{"formula": "Li6NBr3", "sg": "P21/c", "xc": "r2SCAN meta-GGA", "shear modulus G [GPa]": 13, "modulus of elasticity [GPa]": 33}
{"formula": "TmMn6Sn6", "sg": "P6/mmm, #191", "xc": "r2SCAN meta-GGA", "shear modulus G [GPa]": 50, "modulus of elasticity [GPa]": 119}
{"formula": "Mn3Co4Al", "sg": "I4/mmm, #139", "xc": "r2SCAN meta-GGA", "shear modulus G [GPa]": 126, "modulus of elasticity [GPa]": 313}
{"formula": "Bi2FeO6", "sg": "C2/c", "xc": "r2SCAN meta-GGA", "shear modulus G [GPa]": 30, "modulus of elasticity [GPa]": 79}
{"formula": "Fe13Si2", "sg": "P-1", "xc": "r2SCAN meta-GGA", "shear modulus G [GPa]": 75, "modulus of elasticity [GPa]": 195}
{"formula": "AgZnGaS3", "sg": "Cm", "xc": "r2SCAN+rVV10", "shear modulus G [GPa]": 25, "modulus of elasticity [GPa]": 68}
{"formula": "VFeCo4Ga2", "sg": "R-3m, #166", "xc": "r2SCAN meta-GGA", "shear modulus G [GPa]": 102, "modulus of elasticity [GPa]": 261}
{"formula": "La2Ir5B4", "sg": "Fmmm, #69", "xc": "r2SCAN meta-GGA", "shear modulus G [GPa]": 120, "modulus of elasticity [GPa]": 304}
{"formula": "LiAl5S8", "sg": "P-42m, #111", "xc": "r2SCAN meta-GGA", "shear modulus G [GPa]": 24, "modulus of elasticity [GPa]": 60}
{"formula": "MgCN2", "sg": "R-3m", "xc": "r2SCAN+rVV10", "shear modulus G [GPa]": 27, "modulus of elasticity [GPa]": 76}
{"formula": "Ti4C2O", "sg": "C2/m, #12", "xc": "r2SCAN meta-GGA", "shear modulus G [GPa]": 120, "modulus of elasticity [GPa]": 299}
{"formula": "YMoF6", "sg": "R-3, #148", "xc": "r2SCAN meta-GGA", "shear modulus G [GPa]": 13, "modulus of elasticity [GPa]": 21}